Within SevenNet-0 (machine-learned potential), orthorhombic VTi<sub>2</sub>WO<sub>8</sub> [Pmmm] (-0.5% uniaxial strain along [100]) (remark: doubtful: it relaxed to a cell whose proportions differ from the given one's by over 8%) is found to have a strain energy E<sub>s</sub> of 0.175 meV per atom and a uniaxial stress (+ tensile, − compressive) of -1.028 GPa.
Within DFT-PBEsol, VMoN2 [P-6m2] (on the lattice of TiMoN2) (remark: without LO-TO splitting) is found to have a top zone-centre optical mode of 576 cm-1.
In3Cu5O4 [Cm] was studied in rev-vdW-DF2 (remark: doubtful), where its electronic density of states near the Fermi level (within about 0.4 eV) equals 0.209 states/eV per atom.
trigonal Ge<sub>2</sub>Si<sub>9</sub>C [P3m1] (-0.8% biaxial strain in the (0001) plane) was studied in DFT-PBEsol, where its strain along the (0001) plane normal equals 0.309 %.
Within DFT-r2SCAN, orthorhombic PtTiSiGe [Pmn2<sub>1</sub>] (+1% uniaxial strain along [100]) (remark: doubtful: the average over energy may be far from the value at the Fermi level itself, and can even change the other way) is found to have an electronic density of states near the Fermi level (within about 0.2 eV) of 0.355 states/eV per atom.
Within DFT-PBEsol, monoclinic ZnCdMg<sub>2</sub>O<sub>4</sub> [Pm] (+3.38% shear strain between [001] and [010]) is found to have a strain energy E<sub>s</sub> of 1.397 meV per atom and a σ<sub>shear</sub> of 1.034 GPa.
trigonal AlGaB<sub>2</sub>N<sub>4</sub> [P3m1] was studied in DFT-PBEsol, where its ε(0) equals 10.
cubic Cu<sub>4</sub>PtEr [F-43m] was studied in PET-OMat-S (machine-learned potential), where its Voigt–Reuss–Hill shear modulus equals 44.79 GPa, its Young's modulus (Voigt–Reuss–Hill average) equals 120.7 GPa, its second-order elastic constant C<sub>11</sub> equals 187.7 GPa, its second-order elastic constant C<sub>12</sub> equals 103.2 GPa and its second-order elastic constant C<sub>44</sub> equals 46.56 GPa.
Zn2SSe [P-4m2] (-0.5% uniaxial strain along [100]) was studied in DFT-PBEsol (remark: without LO-TO splitting), where its top zone-centre optical mode equals 287 cm-1.
Within PBE+D3(BJ), trigonal Mo<sub>2</sub>W<sub>2</sub>Se<sub>5</sub>Te<sub>3</sub> [P3m1] (+1.2% shear strain between [11-20] and [1-100]) (remark: doubtful: the gap is so narrow that the bands may be inverted) is found to have a harmonic mean of the directional hole effective masses of 1.188 mₑ.
trigonal TaSSe [P-3m1] (P-3m1 order with 10% unlike pairs) was studied in DFT-r2SCAN (remark: doubtful), where its electronic density of states near the Fermi level (within about 0.4 eV) equals 0.612 states/eV per atom.
Within LAK, InAlAsN [Pmm2] is found to have an average v<sub>F</sub> of 7.909 10⁵ m/s.
Within DFT-PBE, tetragonal Ru<sub>2</sub>MoTi [P4/mmm] is found to have an electronic density of states near the Fermi level (within about 0.2 eV) of 0.745 states/eV per atom and an average v<sub>F</sub> of 4.396 10⁵ m/s.
tetragonal SnRbCsBr<sub>2</sub>Cl<sub>4</sub> [I-4m2] (+4.5% shear strain between [100] and [001]) was studied in DFT-PBE, where its calculated band gap equals 2.0 eV.
monoclinic ordered W<sub>0.75</sub>Mo<sub>0.25</sub> [P2/m] was studied in TPSS, where its electronic density of states near the Fermi level (within about 0.2 eV) equals 0.479 states/eV per atom.
Within DFT-PBEsol, γ-TaNO (-1.6% biaxial strain in the (001) plane) is found to have a harmonic mean of the directional hole effective masses of 0.940 mₑ, a strain energy E<sub>s</sub> of 10.95 meV per atom and a mean in-plane stress (negative in compression) of -7.968 GPa.
Within MACE-MPA-0 (machine-learned potential), tetragonal Sn<sub>3</sub>Mg<sub>5</sub>Na<sub>2</sub> [I4/mmm] (+0.75% biaxial strain in the (001) plane) is found to have a strain energy E<sub>s</sub> of 0.189 meV per atom and a mean in-plane stress (negative in compression) of 0.158 GPa.
Within DFT (LDA), orthorhombic NbHfSrBaO<sub>6</sub> [Pmmm] is found to have an electronic density of states near the Fermi level (within about 0.2 eV) of 0.269 states/eV per atom.
NaLaZr2O6 [Imm2] (+2.4% biaxial strain in the (001) plane) was studied in DFT (LDA), where its calculated band gap equals 3.6 eV.
Within DFT (LDA), trigonal Nb<sub>4</sub>TaZrN<sub>6</sub> [P3m1] (at 5 GPa) is found to have an electronic density of states near the Fermi level (within about 0.4 eV) of 0.440 states/eV per atom.
Within PET-MAD-S 1.6 (machine-learned potential), rhombohedral SbB<sub>5</sub>N<sub>6</sub> [R32] (remark: doubtful: it includes the strain energy of another functional's geometry) is found to have an E<sub>f</sub> of -0.6 eV per atom.
trigonal titania (TiO<sub>2</sub>) [P3<sub>1</sub>21] was studied in DFT-HSE06, where its calculated minimum vertical band gap equals 4.960 eV. Measurements on TiO2 (anatase, I41/amd) find a smallest direct gap of 3.5 eV.
caesium silver indium chloride double perovskite (-2% uniaxial strain along [111]) was studied in HSE06@PBE, where its calculated minimum vertical band gap equals 2.249 eV.
Within DFT-PBEsol, CuAu-I Ga<sub>0.5</sub>Al<sub>0.5</sub>As is found to have an atomic volume of 23 Å3/atom.
Within PBE+D3(BJ), trigonal Sn<sub>3</sub>GeS<sub>2</sub>Se<sub>6</sub> [P-3m1] is found to have an E<sub>f</sub> of -0.3 eV per atom.
cubic ruthenium metal (Ru) [Fm-3m] was studied in DFT-PBE, where its mass density equals 12.15 g/cm3, its mean nearest-neighbour distance equals 2.693 angstrom, its cell length a equals 3.809 angstrom and its mean Ru-site bond distance (CN = 12) equals 2.693 angstrom. In experiments on Ru (hcp, P63/mmc), the density is 12.2 g/cm³ (293 K).
Within DFT-PBEsol, ErNi4Ag [F-43m] (-1% biaxial strain in the (001) plane) (remark: doubtful) is found to have an electronic density of states near the Fermi level (within about 0.2 eV) of 2.014 states/eV per atom, a DOS spin polarization near E<sub>F</sub> of -54.86 % and a strain energy E<sub>s</sub> of -39.78 meV per atom.
Within DFT-PBE, ScInN2 [R-3m] is found to have an ε(0) of 49.
Within DFT-PBEsol, HfTi3O8 [Cmmm] (+0.5% biaxial strain in the (001) plane) is found to have a strain energy E<sub>s</sub> of 0.509 meV per atom and a mean in-plane stress (negative in compression) of 1.828 GPa.
Within GFN1-xTB (tight binding), trigonal ordered AlP<sub>0.5</sub>As<sub>0.5</sub> [P3m1] (remark: without LO-TO splitting) is found to have a top zone-centre optical mode of 418 cm-1.
Within GFN1-xTB (tight binding), monoclinic ordered NiGe<sub>0.25</sub>Si<sub>0.75</sub> [Pm] (+3% biaxial strain in the (001) plane) (remark: doubtful: it relaxed to a cell whose proportions differ from the given one's by over 8%) is found to have an atomic volume of 14 Å3/atom.
orthorhombic Nb<sub>2</sub>Pd<sub>3</sub>S<sub>8</sub> [Pbam] was studied in BLYP (remark: doubtful), where its electron effective mass m* equals 0.73 mₑ.